{"formula": "a-InGaZnO₄ obtained at a quenching rate of 270 K ps⁻¹", "case": "Ga atom (neighbours O at 1.85, 1.85, 1.90 and 1.90 Å; nearest metal Zn at 2.87 Å; 2.46 Å from the defect) at interstitial H (charge +1; as a hydroxyl; nearest metals Zn at 2.3 Å, Zn at 2.4 Å, Ga at 2.5 Å, Ga at 2.8 Å and In at 3.2 Å)", "xc": "HSE06 on r²SCAN geometries", "remark": "such values missed their lab check; a learned potential made the glass; the sign means little, as η is near 1", "C_Q(⁷¹Ga) [MHz]": 7.1, "asymmetry parameter of the nuclear quadrupole interaction": 0.98}
{"formula": "α-quartz SiO2", "sg": "P3221", "case": "Se on O's site, net spin 1 μB at charge -1 and 0 μB at charge -2, in a metastable form at charge -2", "xc": "HISS", "remark": "one charge is never the lowest (negative U); it has rearranged away from the named sites; such values missed their lab check", "vertical excitation energy from the defect level to the CBM, initial charge state -2 [eV]": 3.86, "vertical PL energy, valence band hole captured by the defect at q = -2 [eV]": 5.11}
{"formula": "Al in place of Zr paired with a vacancy of O at the 180° domain wall on (010) in polar orthorhombic (Pca21) ZrO2", "case": "with the tetragonal pattern reversed and the polar layers in register, which is locally Pbca, charge +1, defect at (0, 0, 0) and (0.25, -0.25, 0.25) of the non-polar parent's cell, 3-fold O site, one defect per 54 Å² of wall", "xc": "r²SCAN on r²SCAN+rVV10 geometries", "remark": "not checked against measurements; uncorrected for its images' field, which can attract the wall", "defect–wall interaction energy, with attraction counted as positive [eV]": -0.003, "unsigned energy difference of the defect between the two domains [eV]": 0.000}
{"formula": "beta-Ga2O3", "sg": "C2/m", "case": "interstitial N, net spin 1 μB at charge +2 and 2 μB at charge +1, in a metastable form at charge +2", "xc": "r2SCAN", "remark": "from an extrapolated curve; such barriers missed their lab check, and real ones can be far lower", "height of the crossing point above the initial-state minimum in the configuration coordinate diagram, electron capture at q = +2 [eV]": 0.22, "activation barrier for capture of an electron at charge +2, Marcus model [eV]": 0.20}
{"formula": "one V atom on free-standing graphene with a four-atom hole (one C and its three neighbours) whose 6 rim atoms each carry one H", "case": "where it lands, in a periodic sheet of 74 atoms", "xc": "r²SCAN+rVV10", "work function on the side with the atom [eV]": 3.74}
{"formula": "the reaction acac* + HCOOH* → Hacac* + HCOO* on Ru(10-15)", "case": "Hacac: acetylacetone (enol), acac: acetylacetonate", "xc": "harmonic transition-state theory on optB88-vdW//rev-vdW-DF2", "remark": "the same calculation in rev-vdW-DF2 missed its lab check on barriers; the barrier may be too low, as DFT didn't follow the whole path", "log10 of the forward reaction rate per site in s⁻¹ at unit coverages and 200 °C": 10.1, "log10 of the forward reaction rate per site in s⁻¹ at unit coverages and 300 °C": 10.5, "log10 of the forward reaction rate per site in s⁻¹ at unit coverages and 400 °C": 10.8, "log₁₀(k_−1/s⁻¹), reverse step, per site with θ = 1 for each reacting adsorbate, T = 300 °C": 4.7}
{"formula": "gaseous ZnMeF⁻", "case": "doublet, anion of: fluoro(methyl)zinc", "xc": "ωB97X-D3(BJ)", "remark": "the ion is at best metastable", "Zn-C internuclear distance [angstrom]": 2.035, "Zn-F internuclear distance [angstrom]": 1.888, "bond angle ∠(C–Zn–F) [deg]": 122}
{"formula": "single gas-phase pair of neutral He and Zn atoms", "case": "lowest-energy electronic solution found, head-on encounter, energy as ECM", "xc": "scalar-relativistic MP2", "remark": "not checked against measurements", "minimum approach distance at an energy of 1000 eV [angstrom]": 0.2253, "minimum approach distance at an energy of 3000 eV [angstrom]": 0.126}
{"formula": "an isolated pair of neutral Te and I atoms", "case": "lowest electronic state found, head-on collision, by centre-of-mass energy", "xc": "scalar-relativistic ωB97M-V", "remark": "not checked against measurements", "minimum approach distance at an energy of 1000 eV [angstrom]": 0.748, "minimum approach distance at an energy of 3000 eV [angstrom]": 0.536}
{"formula": "reaction ZrI4* + SiCl3* → ZrI3* + SiCl3I* on Si-terminated ZrSi2(021) (axes c < a < b)", "xc": "RPBE//rev-vdW-DF2", "remark": "close to its periodic image, so may depend on the cell's size", "reaction barrier referenced to the separately adsorbed reactants [eV]": 1.39}
{"formula": "CCN adsorbed on Co/Si-terminated CoSi(100)", "xc": "rev-vdW-DF2", "remark": "this method missed its lab check", "formation energy w.r.t. CH₄(g) + NH₃(g) + H₂(g) [eV]": 4.24}
{"formula": "diamond cubic Si", "sg": "Fd3̄m", "case": "pair made of Ge at a substitutional site and C in an interstitial position, charge -1, spin 1/2, about Cs symmetry, nucleus: Ge with 4 Si at 2.41 to 2.47 Å, part of the defect, 3.97 Å from the atom with the most spin", "xc": "PBEsol on HSE06 geometries", "integrated spin magnetization in the atom's Voronoi volume [electrons]": 0.003}
{"formula": "pristine (010) facet of Pnma NiSi (smallest lattice constant b)", "case": "C atom (in C2H5; bonded to 3 H and C; one of 2 alike) of reacted GaEt3 (split into C2H5Ga (on Ni) and 2 × C2H5 (on Si)), at a coverage of 0.89/nm²", "xc": "RPBE ΔSCF on r²SCAN+rVV10 geometries", "remark": "its lab check passed, but had no case like this; the thin slab distorts; the surface is metastable, as it has a lower form; other products may be lower", "C 1s core-level binding energy relative to EF (calibrated against one experimental peak) [eV]": 284.43}
{"formula": "clean (0001) surface of cobalt", "case": "reacted MoCl5 (split into Cl4Mo (on Co) and Cl (on Co)), at a coverage of 1.19/nm²", "xc": "r²SCAN on r²SCAN+rVV10 geometries", "remark": "other products may be lower", "work function after adsorption [eV]": 5.04}
{"formula": "reaction Al(CH3CH(CH3)O)(N(CH3)2)2* → Al(N(CH3)2)2* + CH3CH(CH3)O* on Al-terminated Al3Ti(110)", "xc": "rev-vdW-DF2", "remark": "this method puts whole depositions too far uphill", "energy change of the surface reaction, each species adsorbed on its own [eV]": 0.01}
{"formula": "NbAs", "sg": "I4₁md", "case": "free-standing [100] NW (diameter 0.44 nm), 3 atoms/cell, cell formula NbAs₂", "xc": "r2SCAN", "remark": "this method missed its lab check on elements' work functions; magnetic here, unlike the bulk, perhaps spuriously", "work function [eV]": 4.35}
{"formula": "gaseous Pb(OH)2", "case": "name: dihydroxolead", "xc": "ωB97M-V without VV10//ωB97X-D3(BJ)", "dipole moment [D]": 3.61}
{"formula": "the reaction Pt(CH3C(O)CHC(CH2)O)(acac)* → Pt(acac)* + CH3C(O)CHC(CH2)O* on Si-terminated PtSi(011) (axes b < a < c)", "case": "acac: acetylacetonate", "xc": "rev-vdW-DF2", "remark": "this method puts whole depositions too far uphill", "energy change of the surface reaction, each species adsorbed on its own [eV]": -1.25}
{"formula": "wurtzite-type GaN with calcium substituted on 25% and zirconium on 25% of the cation sites", "case": "zero stress, single Ga₂₄Ca₁₂Zr₁₂N₄₈ SQS, monodomain state", "xc": "r2SCAN", "remark": "not checked against measurements", "elastic constant C11 [GPa]": 208, "elastic constant C12 [GPa]": 120, "elastic constant C13 [GPa]": 105, "elastic constant C33 [GPa]": 150, "elastic constant C44 [GPa]": 62}
{"formula": "the gas-phase dissociative ionization e⁻ + MoCp(allyl)(CO) → Mo(allyl)(CO) + Cp⁺ + 2 e⁻", "xc": "PBE0-D3(BJ)//ωB97X-D3(BJ)", "remark": "not checked against measurements; a ground state's spin is unsure", "Eth (thermochemical, 0 K) [eV]": 12.67}
{"formula": "amorphous-phase Al₂SiO₅", "case": "reaction Si-O + NH3 → Si-NH2 + H-O of one molecule with one Si-O bond, one typical scissile bond of 1.61 Å, first coordination shell of the attacked Si: 4 O, of the leaving O: 1 Si and 1 Al subtending 150°", "xc": "PBE0-D3(BJ) on r²SCAN+rVV10 geometries", "remark": "not checked against measurements; a learned potential made the glass; other bonds change too; the search is unsure in glasses with a metal", "relative energy ΔE of the reactant complex (free gas + empty glass = 0) [eV]": 1.36}
{"formula": "isolated Y atom on defective free-standing ML 1T-PtSe₂ (one V_Se, upper Se sublayer)", "case": "at the energy maximum along the penetration reaction coordinate", "xc": "r²SCAN+rVV10", "E_def(sheet) [eV]": 2.38}
{"formula": "dissociative electron attachment to gas-phase YCl₃(CO) yielding YCl₂(CO)⁻ + Cl", "xc": "PBE0-D3(BJ)//ωB97X-D3(BJ)", "remark": "not checked against measurements", "Eth (thermochemical, 0 K) [eV]": 3.56}
{"formula": "Cu2O(100) with 5.6 bridging OH per nm² (a model of copper's native oxide)", "case": "reaction O-H* + Ru(tmm)(CO)3 → O-Ru(CO)3(tmm·H)* (Ru(tmm)(CO)3 = tricarbonyl(trimethylenemethane)ruthenium) at a full inhibitor layer of aniline (bound by aniline + OH* → C6H6N* + H2O; 4.2 per nm²), 1.43 nm² cell", "xc": "optB88-vdW//r²SCAN+rVV10", "remark": "not checked against measurements; from a constrained structure, not a true saddle", "energy of the transition state with respect to the separated reactants [eV]": 3.58, "activation energy from the adsorbed state [eV]": 4.22, "ΔE‡ shift of the TS level by the inhibitor (inhibited − uninhibited, best site on each) [eV]": 3.41}